Calculated properties

Li<sub>3</sub>Ag (space group Pm-3m)
functional: PET-MAD-S 1.6 (machine-learned potential)
remark: doubtful: the cell and its end members may not have kept one structure
ΔH<sub>mix</sub> from the Fm-3m end members Li and Ag: -94.07 meV atom⁻¹